First-principles data

- Ga4Te3Se3 (P1, #1): DFT-r2SCAN volume 28.9 Å³/atom
- Au (Fm-3m), +3% biaxial strain in the (111) plane, other dimensions held: DFT-r2SCAN resistivity from phonons at 300 K (in the basal plane) 4.965 μΩ cm, resistivity from phonons at 300 K (along c) 4.552 μΩ cm, electron-phonon coupling constant λ 0.332, electrons' mean free path at 300 K 18.96 nm; vs experimental value: unstrained Au (Fm-3m): electron–phonon coupling constant = 0.13 (femtosecond pump-probe reflectivity); unstrained Au (fcc, Fm-3m): resistivity = 2.35 μΩ cm (293 K), resistivity = 2.4 μΩ cm (293 K)
- PtRh2Ru (I-4m2, #119), +0.5% uniaxial strain along [001]: DFT-r2SCAN volume 14.0 Å³/atom
- hexagonal Sb2Te (P-3m1), +0.8% uniaxial strain along [1-100]: HSE06+D3(BJ) volume 29.7 Å³/atom
- HgZnTe2 (P3m1, #156), +3% biaxial strain in the (11-20) plane, other dimensions held: SevenNet-l3i5 (machine-learned potential) lowest optical phonon at the zone centre (negative if imaginary) 21.84 cm⁻¹
- Ta4W2Mo3 (P-3m1): DFT-r2SCAN calculated band gap 0.00 eV
- Ta3Nb2Rh (P4/mmm): DFT-PBEsol density of states within about 0.2 eV of the Fermi level 0.792 states/eV per atom, shear modulus (Hill average) 57.41 GPa, Young's modulus (Hill average) 158.2 GPa, elastic constant C11 281.1 GPa, elastic constant C12 211.9 GPa, elastic constant C13 160.1 GPa
- Zn3Rh2Ba (P6/mmm, #191): SevenNet-0 (machine-learned potential) (remark: doubtful: it relaxed to a cell whose proportions differ from the given one's by over 8%; without LO-TO splitting) top optical phonon 187 cm-1